Simulation summary

compound & space group & functional & enthalpy of formation [eV/atom] \\
\hline
InNi₂Er₂ & P4/mbm & DFT (PBE) & -0.53 \\